Computed values

[r²SCAN+rVV10] triclinic C17H12O4 [P-1]: effective electron mass at 2° to the ab-plane normal = 4.9 m₀, electron effective mass at 5° from [110] = 7.8 m₀, effective electron mass at 21° to the a* axis = 18 m₀
[DFT (r2SCAN)] CaZrGeO5 [P-1]: electron effective mass at 11° from the b axis = 0.48 m₀, effective electron mass at 20° to the ab-plane normal = 0.56 m₀, effective electron mass at 34° to the a direction = 0.79 m₀
[DFT (r2SCAN)] monoclinic SrNF [C2/m]: electron effective mass along the a axis = 0.40 m₀, m_e* along b = 1.2 m₀
[r²SCAN+rVV10] monoclinic TeSe2 [C2/m]: m_e* along b = 0.21 m₀, conduction-band effective mass at 8° from the c axis = 0.29 m₀, effective electron mass at 8° to the a* axis = 0.45 m₀
[r²SCAN+rVV10] orthorhombic Ca3TeSe2 [Immm]: m_e* along b = 0.35 m₀, electron effective mass along the a axis = 0.41 m₀, effective mass of electrons along the crystallographic c axis = 0.43 m₀
[DFT (r2SCAN)] Y2MgZrO6 [P21/c]: effective electron mass at 12° to the a* axis = 1.1 m₀, m_e* along b = 1.3 m₀, conduction-band effective mass at 12° from the c axis = 2.3 m₀
[DFT (r2SCAN)] monoclinic TmAcW2N6 (thulium actinium tungsten nitride) [C2/c]: electron effective mass at 20° from [10−1] = 2.0 m₀, m_e* along b = 2.5 m₀, electron effective mass at 11° from [101] = 3.5 m₀
[DFT (r2SCAN)] monoclinic Na2ZrMo3O12 (sodium zirconium molybdenum oxide) [C2/c]: effective mass of electrons along the crystallographic c axis = 2.2 m₀, effective mass of electrons normal to the (100) plane = 9.2 m₀, m_e* along b = 20 m₀
[DFT (r2SCAN)] Ca5(PO4)3Br [P63/m]: effective mass of electrons in the (001) plane = 0.55 m₀, effective mass of electrons along the crystallographic c axis = 0.47 m₀
[r²SCAN+rVV10] CsNaPuBr6 [P-31c]: effective mass of electrons in the (001) plane = 24 m₀
[r²SCAN+rVV10] tetragonal Ba4Fe2S4I5 [I4/m]: effective mass of electrons in the (001) plane = 2.9 m₀, effective mass of electrons along the crystallographic c axis = 3.2 m₀
[r²SCAN+rVV10] hexagonal YHCl2 [P63/mmc]: effective mass of electrons in the (001) plane = 2.0 m₀, effective mass of electrons along the crystallographic c axis = 3.6 m₀
[DFT (r2SCAN)] rhombohedral Li6IrO6 (lithium iridium oxide) [R-3]: effective mass of electrons in the (001) plane = 7.1 m₀, effective mass of electrons along the crystallographic c axis = 4.2 m₀
[DFT (r2SCAN)] monoclinic K2IrCl4F2 [C2/m]: electron effective mass along the a axis = 3.6 m₀, m_e* along b = 5.2 m₀
[r²SCAN+U] rhombohedral TaVF6 (tantalum vanadium fluoride) [R-3m]: effective mass of electrons in the (001) plane = 3.2 m₀, effective mass of electrons along the crystallographic c axis = 3.5 m₀
[r²SCAN+U] monoclinic Ca2CoTaO6 (calcium cobalt tantalum oxide) [P21/m]: m_e* along b = 20 m₀, conduction-band effective mass at 15° from the c axis = 25 m₀, effective electron mass at 15° to the a* axis = 32 m₀
[r²SCAN+rVV10] triclinic C19H18OS [P-1]: electron effective mass at 18° from [11−1] = 2.2 m₀, electron effective mass at 7° from [111] = 6.1 m₀, electron effective mass at 26° from [1−10] = 21 m₀
[r²SCAN+rVV10] triclinic C32H34N4O6 [P-1]: electron effective mass along the a axis = 0.69 m₀, m_e* at 11° from the (010) plane normal = 26 m₀
[r²SCAN+rVV10] monoclinic C7H4O3Pb [P21/c]: m_e* along b = 1.1 m₀, effective electron mass at 6° to the a* axis = 2.1 m₀, conduction-band effective mass at 6° from the c axis = 3.2 m₀
[DFT (r2SCAN)] MnAl2Se2S2 [C2]: conduction-band effective mass at 16° from the c axis = 1.6 m₀, m_e* along b = 2.2 m₀, effective electron mass at 16° to the a* axis = 4.5 m₀
[DFT (r2SCAN)] BaCu(SeO3)2 [C2/c]: m_e* along b = 10 m₀
[DFT (r2SCAN)] monoclinic ErWO4Cl [C2/m]: electron effective mass at 5° from [10−1] = 1.1 m₀, m_e* along b = 1.3 m₀, effective electron mass at 23° to the ab-plane normal = 2.0 m₀
[DFT (r2SCAN)] hexagonal BaMgGe (barium magnesium germanide) [P63/mmc]: effective mass of electrons in the (001) plane = 0.18 m₀, effective mass of electrons along the crystallographic c axis = 0.92 m₀
[DFT (r2SCAN)] rhombohedral PaSbH2 [R-3m]: effective mass of electrons in the (001) plane = 1.3 m₀, effective mass of electrons along the crystallographic c axis = 12 m₀
[r²SCAN+rVV10] rhombohedral Ga2ZrI6 (gallium zirconium iodide) [R-3]: effective mass of electrons in the (001) plane = 4.4 m₀, effective mass of electrons along the crystallographic c axis = 4.4 m₀
[r²SCAN+U] triclinic Mn3Fe2Ti(PO4)6 [P1]: electron effective mass at 4° from [1−10] = 0.88 m₀, electron effective mass at 6° from [110] = 0.95 m₀, effective electron mass at 2° to the ab-plane normal = 30 m₀
[DFT (r2SCAN)] monoclinic MgAlO(PO4) [P21/c]: effective electron mass at 43° to the a direction = 0.49 m₀, m_e* along b = 0.49 m₀, effective electron mass at 43° to the ab-plane normal = 0.50 m₀
[r²SCAN+rVV10] tetragonal Tl2CuSnS4 (thallium copper tin sulfide) [I-4]: effective mass of electrons in the (001) plane = 3.2 m₀, effective mass of electrons along the crystallographic c axis = 5.0 m₀
[DFT (r2SCAN)] orthorhombic Cs2PdAuO4 (cesium palladium gold oxide) [Amm2]: electron effective mass along the a axis = 1.4 m₀, m_e* along b = 23 m₀, effective mass of electrons along the crystallographic c axis = 47 m₀
[DFT (r2SCAN)] orthorhombic CsAgF2 (cesium silver fluoride) [Cmcm]: effective mass of electrons along the crystallographic c axis = 0.56 m₀, m_e* along b = 0.57 m₀, electron effective mass along the a axis = 0.61 m₀
[r²SCAN+rVV10] orthorhombic PbN2S2 [P212121]: effective mass of electrons along the crystallographic c axis = 1.3 m₀, m_e* along b = 1.6 m₀, electron effective mass along the a axis = 2.0 m₀
[r²SCAN+rVV10] monoclinic SbSe2 [C2/m]: effective electron mass at 6° to the a* axis = 0.17 m₀, m_e* along b = 0.37 m₀, conduction-band effective mass at 6° from the c axis = 0.75 m₀